compound & space group & method & result \\
\hline
BaMg2Ag2Ga2 & R-3m & DFT (r2SCAN) & Vzz(Ba) -2.23 ×10²¹ V/m²; EFG asymmetry (Ba) 0.00; magnitude of CQ(Ba) 12.7 MHz; highest Ba NQR frequency 6.36 MHz; Vzz(Mg) 0.43 ×10²¹ V/m²; EFG asymmetry (Mg) 0.00 \\
Zr5Rh4Cu & P4/mmm, tetragonal & DFT (r2SCAN) & G-modulus 35.4 GPa; elastic modulus 99.2 GPa; Poisson's ratio 0.40; D_calc 8.80 g/cm3; bulk modulus 164 GPa; universal anisotropy 0.66 \\
Li4Ge9O20 & C2, monoclinic & DFT (r2SCAN) & electron effective mass along an axis tilted 17 degrees from [10−1] 0.38 m_0; electron effective mass along an axis tilted 11 degrees from [101] 0.41 m_0; effective mass of electrons along the crystallographic b axis 0.42 m_0 \\
Sc3Ni2Ga9 & Immm, orthorhombic & DFT (r2SCAN) & electron occupation of the 4p subshell per gallium atom 2.3; DOS-weighted average of E − EF over occupied Ga 4p states -3.92 eV \\
CrB & Cmcm & DFT (r2SCAN) & electron occupation of the 3d subshell per chromium atom 5.1; DOS-weighted average of E − EF over occupied Cr 3d states -2.90 eV; electron occupation of the 2p subshell per boron atom 2.5; DOS-weighted average of E − EF over occupied B 2p states -5.37 eV \\
Ba2AuZn & R3m, rhombohedral & r²SCAN+rVV10 & PDOS(EF) of barium 5d orbitals per eV per atom of Ba 1.21; PDOS(EF) of gold 5d orbitals per eV per atom of Au 0.060; PDOS(EF) of zinc 3d orbitals per eV per atom of Zn 0.005 \\
C8H15ClN2O & P-1, triclinic & r²SCAN+rVV10 & energy separation between the two highest valence bands 0.03 eV \\
La6NiIr3 & P2_1/m, monoclinic & DFT (r2SCAN) & avg. Bader charge (La) 1.23 e; avg. Bader charge (Ni) -1.43 e; avg. Bader charge (Ir) -1.99 e \\